Computed values

Q: What does HSE06 give for KCeTe2 (space group R-3m)?
A: The theoretical band gap is 2.24 eV.